Q: What does r2SCAN+rVV10 give for one triplet O2 molecule in a-SiBCN (8 at.% H, Si28B24N54C8H10 supercell) (at one cell's bottleneck, in a ring of 2 Si, 5 B, 2 C and 5 N atoms, centred 1.31 Å from the nearest atom of the undisturbed glass, closest contact O to H 1.96 Å, at the transition state) (remark: the glass is a bond-switching model; the search can miss sites where the gas takes an electron or reacts; for the intact gas, which may also react with the glass)?
A: The highest harmonic frequency of the guest (host atoms fixed) is 1470 cm^-1, the harmonic wavenumber ν̃ of the 2nd highest guest mode in a rigid glass matrix is 340 cm^-1, the ω_harm of the guest (3rd highest mode, fixed host) is 290 cm^-1, the harmonic vibrational frequency of the guest's 4th highest mode with the glass atoms frozen is 190 cm^-1 and the harmonic vibrational frequency of the guest's 5th highest mode with the glass atoms frozen is 160 cm^-1.

Task: estimate the r2SCAN+rVV10 result for one CO2 molecule in densified amorphous SiO2 (at one cell's lowest site, centred 2.53 Å from the nearest atom of the undisturbed glass, closest contact C to O 2.66 Å, at rest) (remark: the glass is a bond-switching model).
Answer: highest harmonic frequency of the guest (host atoms fixed) 2420 cm^-1, harmonic wavenumber ν̃ of the 2nd highest guest mode in a rigid glass matrix 1360 cm^-1, ω_harm of the guest (3rd highest mode, fixed host) 630 cm^-1, harmonic vibrational frequency of the guest's 4th highest mode with the glass atoms frozen 620 cm^-1, harmonic vibrational frequency of the guest's 5th highest mode with the glass atoms frozen 190 cm^-1 and harmonic vibrational frequency of the guest's 6th highest mode with the glass atoms frozen 180 cm^-1

Task: estimate the r2SCAN+rVV10 result for one H2O molecule in Si27C18O45H54 supercell representing low-k OSG (SiCOH) with 2 terminal methyls per 3 Si (at one cell's bottleneck, in a ring of 7 Si and 7 O atoms, centred 2.22 Å from the nearest atom of the undisturbed glass, closest contact H to H 1.95 Å, at the transition state) (remark: the glass is a bond-switching model; a lower path may be missing).
Answer: harmonic vibrational frequency of the guest's 7th highest mode with the glass atoms frozen 190 cm^-1 and harmonic vibrational frequency of the guest's 8th highest mode with the glass atoms frozen 120 cm^-1

Task: estimate the r2SCAN+rVV10 result for one NH3 molecule in low-k organosilicate glass (SiCOH) with a 1:3 CH3:Si ratio (Si30C10O55H30 supercell) (saddle point at a single cell's diffusion bottleneck, in an Si10O10 ring, centered 0.9 Å from the closest atom of the guest-free glass, closest contact d(H–O) = 2.10 Å) (remark: the glass is a bond-switching model; a lower path may be missing).
Answer: highest harmonic frequency of the guest (host atoms fixed) 3620 cm^-1, harmonic wavenumber ν̃ of the 2nd highest guest mode in a rigid glass matrix 3590 cm^-1, ω_harm of the guest (3rd highest mode, fixed host) 3470 cm^-1, harmonic vibrational frequency of the guest's 4th highest mode with the glass atoms frozen 1650 cm^-1, harmonic vibrational frequency of the guest's 5th highest mode with the glass atoms frozen 1620 cm^-1 and harmonic vibrational frequency of the guest's 6th highest mode with the glass atoms frozen 1040 cm^-1

Task: estimate the r2SCAN+rVV10 result for one N2 molecule in amorphous Si2N2O (at one cell's bottleneck, in a ring of 6 Si, 5 N and 1 O atoms, centred 1.88 Å from the nearest atom of the undisturbed glass, closest contact N to O 2.18 Å, at the transition state) (remark: a learned potential made the glass; for the intact gas, which may also react with the glass).
Answer: highest harmonic frequency of the guest (host atoms fixed) 2310 cm^-1, harmonic wavenumber ν̃ of the 2nd highest guest mode in a rigid glass matrix 490 cm^-1, ω_harm of the guest (3rd highest mode, fixed host) 440 cm^-1, harmonic vibrational frequency of the guest's 4th highest mode with the glass atoms frozen 240 cm^-1 and harmonic vibrational frequency of the guest's 5th highest mode with the glass atoms frozen 180 cm^-1

Q: What does r2SCAN+rVV10 give for one Ne atom in a-SiOCN (11 at.% H, Si40O40N18C10H14 supercell) (at one cell's bottleneck, in a ring of 9 Si, 1 C, 3 N and 5 O atoms, centred 2.07 Å from the nearest atom of the undisturbed glass, closest contact Ne to H 2.28 Å, at the transition state) (remark: the glass is a bond-switching model)?
A: The highest harmonic frequency of the guest (host atoms fixed) is 250 cm^-1 and the harmonic wavenumber ν̃ of the 2nd highest guest mode in a rigid glass matrix is 110 cm^-1.

Q: What does r2SCAN+rVV10 give for one CO2 molecule in amorphous Si4O5N2 (at one cell's bottleneck, in a ring of 8 Si, 3 N and 5 O atoms, centred 1.88 Å from the nearest atom of the undisturbed glass, closest contact C to O 2.39 Å, at the transition state) (remark: a learned potential made the glass; for the intact gas, which may also react with the glass)?
A: The highest harmonic frequency of the guest (host atoms fixed) is 2420 cm^-1, the harmonic wavenumber ν̃ of the 2nd highest guest mode in a rigid glass matrix is 1350 cm^-1, the ω_harm of the guest (3rd highest mode, fixed host) is 630 cm^-1, the harmonic vibrational frequency of the guest's 4th highest mode with the glass atoms frozen is 600 cm^-1, the harmonic vibrational frequency of the guest's 5th highest mode with the glass atoms frozen is 300 cm^-1 and the harmonic vibrational frequency of the guest's 6th highest mode with the glass atoms frozen is 220 cm^-1.

Task: estimate the r2SCAN+rVV10 result for one CO molecule in organosilicate glass (SiCOH) with CH2 as a quarter of its bridges (modelled as Si32C16O48H32) (at one cell's lowest site, centred 3.36 Å from the nearest atom of the undisturbed glass, closest contact C to H 2.92 Å, at rest) (remark: the glass is a bond-switching model).
Answer: highest harmonic frequency of the guest (host atoms fixed) 2190 cm^-1, harmonic wavenumber ν̃ of the 2nd highest guest mode in a rigid glass matrix 110 cm^-1, ω_harm of the guest (3rd highest mode, fixed host) 70 cm^-1, harmonic vibrational frequency of the guest's 4th highest mode with the glass atoms frozen 60 cm^-1 and harmonic vibrational frequency of the guest's 5th highest mode with the glass atoms frozen 40 cm^-1

Q: What does r2SCAN+rVV10 give for one H2O molecule in amorphous AlN (at one cell's lowest site, centred 1.83 Å from the nearest atom of the undisturbed glass, closest contact H to N 1.36 Å, at rest) (remark: a learned potential made the glass; bonds of the glass change; for the intact gas, which may also react with the glass)?
A: The harmonic vibrational frequency of the guest's 7th highest mode with the glass atoms frozen is 670 cm^-1, the harmonic vibrational frequency of the guest's 8th highest mode with the glass atoms frozen is 450 cm^-1 and the harmonic vibrational frequency of the guest's 9th highest mode with the glass atoms frozen is 310 cm^-1.

Task: estimate the r2SCAN+rVV10 result for one N2 molecule in amorphous HfO2 (at one cell's lowest site, centred 2.18 Å from the nearest atom of the undisturbed glass, closest contact N to O 2.34 Å, at rest) (remark: a learned potential made the glass; for the intact gas, which may also react with the glass).
Answer: highest harmonic frequency of the guest (host atoms fixed) 2420 cm^-1, harmonic wavenumber ν̃ of the 2nd highest guest mode in a rigid glass matrix 370 cm^-1, ω_harm of the guest (3rd highest mode, fixed host) 320 cm^-1, harmonic vibrational frequency of the guest's 4th highest mode with the glass atoms frozen 260 cm^-1, harmonic vibrational frequency of the guest's 5th highest mode with the glass atoms frozen 210 cm^-1 and harmonic vibrational frequency of the guest's 6th highest mode with the glass atoms frozen 190 cm^-1

Q: What does r2SCAN+rVV10 give for one CH4 molecule in amorphous silicon oxycarbide with 9% C and no H (modelled as Si42C10O64) (at one cell's bottleneck, in a ring of 12 Si, 1 C and 11 O atoms, centred 2.7 Å from the nearest atom of the undisturbed glass, closest contact H to O 2.16 Å, at the transition state) (remark: the glass is a bond-switching model)?
A: The harmonic vibrational frequency of the guest's 13th highest mode with the glass atoms frozen is 130 cm^-1.

Q: What does r2SCAN+rVV10 give for one H2O molecule in amorphous SiO2 network averaging 1/6 OH group per Si atom (model stoichiometry Si36O75H6) (static geometry at the minimum-energy site of one simulation cell, centre 2.41 Å from the closest atom of the guest-free glass, closest contact O···H = 1.65 Å) (remark: the glass is a bond-switching model)?
A: The highest harmonic frequency of the guest (host atoms fixed) is 3790 cm^-1, the harmonic wavenumber ν̃ of the 2nd highest guest mode in a rigid glass matrix is 3550 cm^-1, the ω_harm of the guest (3rd highest mode, fixed host) is 1610 cm^-1, the harmonic vibrational frequency of the guest's 4th highest mode with the glass atoms frozen is 740 cm^-1, the harmonic vibrational frequency of the guest's 5th highest mode with the glass atoms frozen is 460 cm^-1 and the harmonic vibrational frequency of the guest's 6th highest mode with the glass atoms frozen is 390 cm^-1.

Q: What does r2SCAN+rVV10 give for one He atom in non-crystalline SiCN hydrogenated to 21 at.% H (cell formula Si46N32C26H28) (TS at the diffusion bottleneck of one supercell, ring containing 9 Si, 4 C and 5 N, centred 1.49 Å from the nearest atom of the undistorted network, closest approach He···H 1.72 Å) (remark: the glass is a bond-switching model)?
A: The highest harmonic frequency of the guest (host atoms fixed) is 510 cm^-1 and the harmonic wavenumber ν̃ of the 2nd highest guest mode in a rigid glass matrix is 440 cm^-1.

Q: What does r2SCAN+rVV10 give for one Cl2 molecule in non-crystalline SiCN hydrogenated to 39 at.% H (cell formula Si36N22C28H54) (static geometry at the minimum-energy site of one simulation cell, centre 2.22 Å from the closest atom of the guest-free glass, closest contact Cl···H = 2.43 Å) (remark: the glass is a bond-switching model; for the intact gas, which may also react with the glass)?
A: The highest harmonic frequency of the guest (host atoms fixed) is 420 cm^-1, the harmonic wavenumber ν̃ of the 2nd highest guest mode in a rigid glass matrix is 170 cm^-1, the ω_harm of the guest (3rd highest mode, fixed host) is 160 cm^-1, the harmonic vibrational frequency of the guest's 4th highest mode with the glass atoms frozen is 140 cm^-1, the harmonic vibrational frequency of the guest's 5th highest mode with the glass atoms frozen is 110 cm^-1 and the harmonic vibrational frequency of the guest's 6th highest mode with the glass atoms frozen is 90 cm^-1.

Task: estimate the r2SCAN+rVV10 result for one HF molecule in a-Si:H with C_H = 10 at.% (simulation cell: H12Si108) (at one cell's bottleneck, in a ring of 10 Si atoms, centred 2.02 Å from the nearest atom of the undisturbed glass, closest contact H to Si 2.22 Å, at the transition state) (remark: a learned potential made the glass; bonds of the glass change; for the intact gas, which may also react with the glass; another electronic state may be lower; one of the path's saddles is unconfirmed, so the barrier may be too low).
Answer: highest harmonic frequency of the guest (host atoms fixed) 3090 cm^-1, harmonic wavenumber ν̃ of the 2nd highest guest mode in a rigid glass matrix 430 cm^-1, ω_harm of the guest (3rd highest mode, fixed host) 290 cm^-1, harmonic vibrational frequency of the guest's 4th highest mode with the glass atoms frozen 200 cm^-1 and harmonic vibrational frequency of the guest's 5th highest mode with the glass atoms frozen 160 cm^-1

Q: What does r2SCAN+rVV10 give for one H2O molecule in amorphous SiOₓ with x = 1.5 (modelled as Si44O66) (at one cell's lowest site, centred 2.79 Å from the nearest atom of the undisturbed glass, closest contact H to O 2.07 Å, at rest) (remark: the glass is a bond-switching model)?
A: The harmonic vibrational frequency of the guest's 7th highest mode with the glass atoms frozen is 170 cm^-1, the harmonic vibrational frequency of the guest's 8th highest mode with the glass atoms frozen is 100 cm^-1 and the harmonic vibrational frequency of the guest's 9th highest mode with the glass atoms frozen is 70 cm^-1.